Simulation summary

## amorphous indium gallium oxide with an atomic In:Ga ratio of 3:1, In atom (bonded to 6 O at 2.12 to 2.29 Å), no defects, quench #6
LAK on r2SCAN geometries results
remark: such values missed their lab check, which had only other elements; a learned potential made the glass
¹¹⁵In quadrupolar coupling constant C_Q: -164 MHz

## amorphous In-Ga oxide (In:Ga = 2:1), O atom (bonded to 1 In and 2 Ga; 2.67 Å from the defect) at interstitial H (charge -1; as H on metal; nearest metals Ga at 1.7 Å, In at 2.2 Å, In at 2.8 Å, Ga at 2.9 Å and Ga at 3.1 Å)
r²SCAN results
remark: not checked against measurements; a learned potential made the glass; the structure isn't a minimum in HSE06; usually not the lowest form at this charge; without the cell's charged background, about 0.2 eV higher per unit of positive charge; with the core hole its sign may differ
initial-state O 1s core-level binding energy shift relative to the O average in the defect-free film: -0.12 eV
initial-state O 1s core-level binding energy shift relative to the same atom in the defect-free structure: -0.24 eV

## amorphous InGaZnO4 with an amorphous SiO2 overlayer (model #2), Zn atom (bonded to 3 O at 1.90 to 2.11 Å and 1 N at 1.96 Å; bonded to the added N; 1.3 Å into the amorphous InGaZnO4 from the interface) at an O vacancy with added N (charge +1; 2.2 Å into the amorphous InGaZnO4 from the interface) in a stack
HSE06 results
remark: one small model of the interface; includes a wider rearrangement of the stack; atoms move off their sites
ground-state intrinsic atomic orbital (IAO) charge on the zinc atom: 1.53 e

## O dangling bond (backed by one Al) with F in place of the O near the interface of amorphous Al2O3 on monolayer WSe2, in the amorphous Al2O3, 1.2 Å away from interface 2
HISS results
remark: one site in one model; shallow levels aren't counted; includes a wider rearrangement of the stack
charge state stable throughout the bandgap of single-layer WSe2: 0.00 e

## 4H-silicon carbide, F_C-Sc_Si complex, 4H polytype, charge +1, spin 1/2, on the hexagonal site of C and the quasi-cubic site of Si, about Cs symmetry, nucleus: Si with 4 C at 1.87 to 1.90 Å, 2.89 Å from the atom with the most spin
PBEsol on HSE06 geometries results
remark: the isotropic part lacks core polarization
A_iso(²⁹Si): -36.6 MHz
anisotropic ²⁹Si hyperfine constant b (A∥ = a + 2b): -3.18 MHz

## gaseous TiO, name: titanium monoxide
binary-encounter-Bethe (BEB) theory on G0W0 levels//ωB97X-D3(BJ) results
remark: not checked against measurements
total ionisation cross section σ_ion for 8 eV electrons: 0.231 Å²
total ionisation cross section σ_ion for 10 eV electrons: 0.772 Å²
total ionisation cross section σ_ion for 12 eV electrons: 1.33 Å²
total ionisation cross section σ_ion for 15 eV electrons: 2.39 Å²
total ionisation cross section σ_ion for 20 eV electrons: 3.70 Å²
total ionisation cross section σ_ion for 30 eV electrons: 5.13 Å²

## nitrided SiO2/4H-SiC (polar faces), C atom (bonded to 4 Si at 1.88 to 1.91 Å; 2.8 Å from the defect's centre; 1.3 Å into the 4H-SiC from the interface at the Si face (0001) of 4H-SiC) at interstitial H (charge 0; spin moment 1 μB; 1.5 Å into the amorphous SiO2 from the interface at the Si face (0001) of 4H-SiC) in a stack
r2SCAN ΔSCF on HSE06 geometries results
remark: atoms' shifts narrowly missed their lab check; one small model of the interface; the mean of any spin-split line; includes a wider rearrangement of the stack; atoms move off their sites
C 1s core-level shift relative to the mean binding energy inside defect-free 4H-SiC: 0.15 eV

## BaTiO3 (perovskite, 8 f.u. cell, 1 Ca in place of Ba, 1 Zr in place of Ti), one SQS supercell relaxed to zero stress, R3m symmetry, a_pc ≤ b_pc ≤ c_pc, monodomain, fixed-strain response at T = 0 K
r2SCAN+rVV10 with PBEsol's Born charges and ε∞ results
remark: this method missed its lab check; the cell is polar, so this may be a frozen ferroelectric's response
c-axis large-signal dielectric constant κ for a ±1 MV/cm field swing: 51.8
field-induced polarisation along c at 1 MV/cm, stiffer sense: 3.95 μC cm⁻²
energy storage density at 1 MV/cm in the stiffer direction along the c axis: 1.93 J/cm³
electric polarisation induced by a 1 MV/cm field in the more polarisable sense of the c axis: 5.04 μC cm⁻²
stored energy density at 1 MV/cm along c (softer field polarity): 2.69 J/cm³

## TiSi (titanium monosilicide) in No. 62, Co_Si center, chemical-potential range limited by precipitation of the pure elements or by vacancies forming spontaneously, without other compounds as competing phases
r²SCAN results
remark: not checked against measurements
solution energy of Co under Ti-rich conditions, relative to bulk Co: -0.29 eV
solution energy of Co under Si-rich conditions, relative to bulk Co: 1.32 eV

## Ru (ruthenium) in No. 194, randomly placed Ta atoms on Ru sites, c = 3.1/100 per lattice site
r2SCAN on PBEsol geometries results
approximate Ru share of the projected DOS at the Fermi level: 98 %
approximate Ta share of the projected DOS at the Fermi level: 2 %

## uncovered (111) face of platinum, C atom (bonded to 3 H and C; C-C 1.49 Å) of intact adsorbed acetylacetone (enol), coverage = 0.94/nm2
r2SCAN ΔSCF on r2SCAN+rVV10 geometries results
remark: not checked against measurements
core-level C 1s binding-energy shift (relative to C bonded to 3 H and C in gaseous Hacac, 1.49 Å from its heavy neighbour, after adding the adsorbate-free surface's work function): -0.90 eV
initial-state part of the C 1s shift (relative to C bonded to 3 H and C in gaseous Hacac, 1.49 Å from its heavy neighbour, after adding the adsorbate-free surface's work function): 1.26 eV
final-state (screening) part of the C 1s shift (relative to C bonded to 3 H and C in gaseous Hacac, 1.49 Å from its heavy neighbour, after adding the adsorbate-free surface's work function): -2.16 eV

## cubic diamond (carbon), Va_C-H_i complex, μ_tot(q = 0) = 1 μB, μ_tot(q = -1) = 2 μB
HSE06 results
remark: may be a broken-symmetry spin state
generalised configuration coordinate offset ΔQ between the 0 and -1 charge states: 0.35 amu^½ Å
max. atomic displacement, 0/-1: 0.05 Å

## amorphous Al2O3 with 7.2 F per nm², ligand transfer F* + Si(CH3)3(NMe2) → NMe2* + SiF(CH3)3, which hands NMe2 to a top Al atom (originally bonded to 2 O and 2 F), 1.11 nm² cell
HSE06-D3(BJ)//r2SCAN+rVV10 results
remark: not checked against measurements; one patch of a glass that a learned potential made; the surface is metastable, as it has a lower form
adsorption energy of the unreacted molecule (negative = exothermic): -1.26 eV
reaction energy from the separated reactants to the separated products: -0.15 eV
E(adsorbed products) − E(separated reactants): -0.54 eV
reaction energy of the product desorption step: 0.39 eV

## bare Ge(100), with buckled dimers (p(2×2)), C atom (bonded to H, C and 2 Co) of intact adsorbed dicobalt hexacarbonyl tert-butylacetylene, coverage 0.78 per nm²
PBEsol ΔSCF on r2SCAN+rVV10 geometries results
remark: its lab check passed, but had no case like this; partly dissociated, with a bond stretched by over 18%; less sure, as electrons probably drifted into a level that the hole pulls down
C 1s BE (vs. E_vac of the adsorbate-free surface, one-point calibration to experiment): 288.83 eV

## h-boron nitride in No. 194, B_N-C_N complex, expt. lattice, Q = +3
r²SCAN results
remark: such values missed their lab check, which had only other elements
initial-state shift in B 1s core-electron binding energy (ΔCEBE) from its perfect-crystal value, for a single atom 0.9 Å from the defect center: 4.98 eV
initial-state shift in B 1s core-electron binding energy (ΔCEBE) from its perfect-crystal value, for a single atom 1.4 Å from the defect center: 4.95 eV
initial-state shift in B 1s core-electron binding energy (ΔCEBE) from its perfect-crystal value, for a single atom 2.2 Å from the defect center: 1.91 eV
initial-state shift in B 1s core-electron binding energy (ΔCEBE) from its perfect-crystal value, for a single atom 2.3 Å from the defect center: 3.09 eV
initial-state ΔE_B(B 1s), defective minus perfect crystal, for a single atom 2.6 Å from the defect centre (lower signed value of 2 site types there): 2.37 eV
initial-state chemical shift of the boron 1s binding energy, referenced to the perfect lattice, for the atom with the higher value of 2 distinct kinds lying 2.6 Å from the centre of the defect: 3.12 eV

## the aqueous cleavage of the B-N bond of B(NH2)(OH)-NHB(NH2)2 (a cluster model of boron nitride) by H3PO4, 3 further explicit waters, etchant at 1 mol/L, associative path
ωB97M-V/SMD//B3LYP-D4 results
remark: this method missed its lab check; the change with temperature is unreliable; probably overstates the barrier, as another protonated group would leave first
Gibbs free energy barrier at 80 °C (largest rise from the reactants or any preceding minimum): 48.8 kJ/mol
per-bond log10 TST rate (rate in s⁻¹) for 1 M etchant at T = 80 °C: 5.7
Gibbs free energy barrier at 160 °C (largest rise from the reactants or any preceding minimum): 54.5 kJ/mol
per-bond log10 TST rate (rate in s⁻¹) for 1 M etchant at T = 160 °C: 6.4

## amorphous In-Zn oxide (In:Zn = 5:1), O atom (bonded to 4 In; to 3 In without the defect; 2.83 Å from the defect) at interstitial H (charge -1; as a hydroxyl; nearest metals Zn at 2.5 Å, In at 2.6 Å, In at 2.6 Å, In at 2.7 Å and In at 3.1 Å)
r²SCAN results
remark: such values missed their lab check; a learned potential made the glass; it may ionize in a larger cell; metals trap two of the electrons, and in HSE06 such forms are almost never as stable as charge +1; includes a lasting rearrangement of the glass
¹⁷O quadrupole coupling constant (C_Q): 2.06 MHz
quadrupolar asymmetry parameter η_Q: 0.48

## bixbyite yttrium oxide, Si_i center, ground-state configuration along the migration path
PBEsol results
remark: a rival form or path lies close; not checked against measurements
minimum principal component of the elastic dipole tensor for q = 0 (positive = expansive): 7.1 eV
middle principal value of the elastic dipole tensor P_ij at q = 0 (positive = expands the crystal): 15.2 eV
largest principal value of the elastic dipole tensor in charge state 0 (positive for lattice expansion): 21.5 eV

## Ir_Al defect 4.1 Å beneath the Al/Co-terminated (110) surface of CoAl
RPBE on rescaled rev-vdW-DF2 geometries results
remark: the same calculation in rev-vdW-DF2 missed its lab check on pure metals
formation energy of substitutional Ir on the Al site (referenced to the elemental solids): 2.17 eV

## GaAs (gallium arsenide) in No. 216, Ga vacancy at the Ga core of the Frank partial of vacancy type, b = 1/3⟨111⟩, line direction ⟨110⟩, stacking fault on (111), lowest-energy core structure found, one defect per 16.0 Å of dislocation line
r²SCAN results
remark: not checked against measurements
Fermi level above the bulk VBM at which the defect in the bulk changes between charge states +1 and -1: 0.19 eV
Fermi level above the bulk VBM at which the defect in the bulk changes between charge states -1 and -2: 0.30 eV
Fermi level above the bulk VBM at which the defect in the bulk changes between charge states -2 and -3: 0.53 eV

## noncrystalline SiO2 with a mixed termination of Me3SiO (2.1 per nm²) and OH (2.1 per nm²), etch step (*O)3Si(OH) + HF(g) + HF(g) → (*O)3SiF + HF(g) + H2O(g) (HF replacing OH, with a second HF as the proton's relay), Si site with initial Si-O bond lengths of 1.60, 1.61, 1.62 and 1.65 Å, cleavage of the 1.62 Å bond, 1.45 nm² surface cell
rev-vdW-DF2//r2SCAN+rVV10 results
remark: r2SCAN+rVV10 missed its lab check on barriers; one patch of a glass that a learned potential made; one site of one small amorphous model
activation barrier relative to the adsorbed reactants: 0.96 eV
transition state energy E_TS referenced to the free reactants: -0.08 eV
E(TS) − E(adsorbed products): 0.91 eV
overall barrier height (greatest energy of any state above any preceding one, desorption steps included): 0.96 eV

## NbOI2 monolayer (NbOI2 structure type), at -2% strain along the halogen-bridged axis with the other axis held, in a form with no polar shift, on the polar form's lattice
PBEsol results
remark: not checked against measurements
total energy with respect to the polar structure: 0.62 meV per 8-atom cell

## beta-silicon nitride in No. 176, Mg_Si-H_i complex, μ_tot(q = -2) = 1 μB, μ_tot(q = -3) = 0 μB
r²SCAN results
remark: one charge is never the lowest (negative U); it has rearranged away from the named sites; the pair isn't bound at some charges; such values missed their lab check
structural relaxation energy of the q = -2 state from the atomic positions of the q = -3 state: 1.82 eV
structural relaxation energy of the q = -3 state from the atomic positions of the q = -2 state: 1.88 eV

## GaAl7N8 in No. 8, Ag_i center, ordered phase of the alloy
r2SCAN with HSE06 band edges results
remark: a lower state may be missing; an unsure finite-size correction; such peaks were too low in GaN
emission peak energy for radiative electron capture in charge state +2: 4.00 eV

## alpha-quartz GeO2 in P3121, Ti on Ge's site, charge +1, spin 1/2, about C1 symmetry, nucleus: O with 1 Ge at 1.76 Å and 1 Ti at 1.77 Å, 2.89 Å from the atom with the most spin
r2SCAN on HSE06 geometries results
remark: a lower, rearranged state exists
¹⁷O nuclear quadrupole coupling e²Qq/h: -3.73 MHz
Voronoi spin population of the atom: 0.084 electrons

## CdF2 in its bulk form in Fm-3m, etch reaction CdF2(s) + HBr(g) → CdFBr(g) + HF(g)
HSE06-D3(BJ)//r2SCAN+rVV10 results
remark: only r2SCAN+rVV10 has a lab check's verdict
overall reaction energy, normalised to the number of atoms removed: 1.75 eV

## reaction Al(CH3)* → Al* + CH3* on Al-terminated Al3Ta(110) precovered with 9.3 C per nm², simulation cell of 1.4 nm² in the surface plane
rev-vdW-DF2 results
remark: this method missed its lab check on clean surfaces' barriers; the layer has a lower arrangement that the search missed; the surface itself rearranges; counts from the reactant's rearranged layer; the top may be too high, as its layer is in a higher form than the reactant's; the search may have missed a lower arrangement of the layer; may include a further rebuilding of the surface; it binds differently on the clean surface
transition-state energy relative to that on the clean surface, both referenced to the gas phase: -1.34 eV

## SiH2I2* → SiH2I* + I* step on NiSi2(111) with Si termination and 6.1 I per nm² preadsorbed, simulation cell of 1.15 nm² in the surface plane
optB88-vdW//rev-vdW-DF2 results
remark: not checked against measurements
Δ_rE for separately adsorbed species: 0.15 eV

## zinc-blende InP in F-43m, Be on In's site next to P on In's site, charge +1, Cs symmetry, local vibrational mode: the 10th highest of 14 found about its light atoms, in a phonon gap
r²SCAN results
remark: its lab check passed, but had no case like this; further local modes may be missing; the cell may be too small
ω_harm: 244 cm-1

## hydroxylated monoclinic ZrO2(-111), with 4.5 bridging OH per nm², reaction O-H* + Zr(OtBu)4 → O-Zr(OtBu)3* + tBuOH (first ligand exchange), periodic cell with a 1.33 nm² cross section
RPBE//r2SCAN+rVV10 results
remark: r2SCAN+rVV10 missed its lab check on barriers; the path ends above the lowest product, and the step's own rise may be far lower
overall kinetic barrier (largest E_later − E_earlier over all pairs of states, counting desorption): 2.43 eV

## a-InGaZnO (In:Ga:Zn = 3:2:1), Ga atom (neighbours O at 1.84, 1.85 and 1.89 Å; H at 1.53 Å; nearest metal In at 3.00 Å; 1.53 Å from the defect) at interstitial H (charge -1; as H on metal; nearest metals Ga at 1.5 Å, In at 2.3 Å, Ga at 3.4 Å, Ga at 3.7 Å and Zn at 3.8 Å)
HSE06 ΔSCF on r2SCAN geometries results
remark: not checked against measurements; a learned potential made the glass; usually not the lowest form at this charge; includes a lasting rearrangement of the glass; without the cell's charged background, about 0.2 eV higher per unit of positive charge
Ga 2p core-level binding energy shift relative to the Ga average in the defect-free film: 0.06 eV

## reduced-density amorphous InGaZnO4 (ρ = 5.24 g cm⁻³), Ga atom (bonded to 4 O; 3.21 Å from the defect) at an O vacancy (charge +2; the missing O was bonded to 1 In and 2 Ga; nearest metals Ga at 2.0 Å, In at 2.6 Å, Zn at 2.8 Å, Ga at 2.8 Å and Ga at 3.2 Å)
HSE06 on r2SCAN geometries results
remark: such values missed their lab check; a learned potential made the glass; includes a lasting rearrangement of the glass
⁷¹Ga C_Q: 8.5 MHz